Within PET-OMat-S (machine-learned potential), orthorhombic Ti4Cu5Ag (#65) (remark: doubtful: the cell and its end members may not have kept one structure) is found to have a mixing energy relative to Ti2Cu3 and Ti2Ag3 in the I4/mmm structure of 37.61 meV per atom.